r²SCAN on HSE06 geometries predicts that a vacancy of Hf next to a vacancy of O in monoclinic HfO2 (space group P21/c) (charge -3, spin 1/2, on the O site with 3 Hf at a mean 2.08 Å, about C1 symmetry, nucleus: O with 4 Hf at 2.15 to 2.23 Å, 2.23 Å from the atom with the most spin) (remark: in a test radical the isotropic part was over 25% off the all-electron value) has an isotropic part of the ¹⁷O hyperfine tensor of -10.1 MHz and an anisotropic part b of the ¹⁷O hyperfine interaction (A∥ = a$_{iso}$ + 2b) of -1.67 MHz.

PBEsol on HSE06 geometries predicts that P on O's site in alpha-quartz SiO2 (space group P3221) (charge 0, spin 1/2, about C1 symmetry, nucleus: O with 2 Si at 1.61 to 1.62 Å, 3.35 Å from the atom with the most spin) has an isotropic part of the ¹⁷O hyperfine tensor of -9.39 MHz, an anisotropic part b of the ¹⁷O hyperfine interaction (A∥ = a$_{iso}$ + 2b) of -1.78 MHz, a ¹⁷O quadrupole coupling constant of -5.16 MHz and a net unpaired spin inside the atomic Voronoi polyhedron of 0.023 electrons.

HSE06 hybrid DFT gives the vacancy-vacancy pair (V$_{\mathrm{O}}$–V$_{\mathrm{O}}$) in alpha-Al$_{2}$O$_{3}$ (space group R$\bar{3}$c) (charge +1, spin 1/2, about Ci symmetry, nucleus: O with 4 Al at 1.87 to 1.96 Å, 3.22 Å from the atom with the most spin, mean of 2 alike) an isotropic part of the ¹⁷O hyperfine tensor of -14.7 MHz, an anisotropic part b of the ¹⁷O hyperfine interaction (A∥ = a$_{iso}$ + 2b) of -2.92 MHz, a ¹⁷O quadrupole coupling constant of 2.88 MHz, an asymmetry parameter of the electric-field-gradient (EFG) tensor of 0.27, a net unpaired spin inside the atomic Voronoi polyhedron of 0.023 electrons and a site-projected net spin of s character (PAW sphere) of 0.002 electrons.